We ran r²SCAN on TiGe (space group Pnma, #62) and found that its size of the Ge NMR quadrupolar coupling CQ is 26.4 MHz and its highest ν_NQR(Ge) is 4.07 MHz.
We ran r²SCAN+rVV10 on Cs2MgTiS4 (space group Fddd, #70) and found that its size of the Mg NMR quadrupolar coupling CQ is 6.57 MHz, its highest ν_NQR(Mg) is 1.95 MHz, its Vzz(Ti) is -1.28 ×10²¹ V/m², its ηQ(Ti) is 0.72, its size of the Ti NMR quadrupolar coupling CQ is 7.66 MHz and its highest ν_NQR(Ti) is 1.55 MHz.
When HfTa2Nb3 (space group P4/mmm) is calculated with r²SCAN, the size of the Ta NMR quadrupolar coupling CQ is 285 MHz and the highest ν_NQR(Ta) is 61.0 MHz.
We ran r²SCAN+rVV10 on Yb3SbIBr2 (space group P4/mmm) and found that its size of the I NMR quadrupolar coupling CQ is 259 MHz, its highest ν_NQR(I) is 77.8 MHz, its Vzz(Br) is -12.7 ×10²¹ V/m², its ηQ(Br) is 0.09, its size of the Br NMR quadrupolar coupling CQ is 94.7 MHz and its highest ν_NQR(Br) is 47.4 MHz.
We ran r²SCAN+rVV10 on Na2Hf2SnTe6 (space group C2/m) and found that its size of the Hf NMR quadrupolar coupling CQ is 190 MHz, its highest ν_NQR(Hf) is 39.6 MHz, its Vzz(Sn) is -4.03 ×10²¹ V/m² and its ηQ(Sn) is 0.33.
When Sc2Au8Al (space group Immm, #71) is calculated with r²SCAN, the size of the Al NMR quadrupolar coupling CQ is 13.3 MHz and the highest ν_NQR(Al) is 3.92 MHz.
We ran r²SCAN on SrAuZn2Al (space group Imm2, #44) and found that its size of the Al NMR quadrupolar coupling CQ is 3.48 MHz and its highest ν_NQR(Al) is 1.04 MHz.
When Nb4NiP (space group P4/mcc, #124) is calculated with r²SCAN, the size of the Ni NMR quadrupolar coupling CQ is 10.1 MHz, the highest ν_NQR(Ni) is 5.03 MHz, the Vzz(P) is 7.89 ×10²¹ V/m² and the ηQ(P) is 0.00.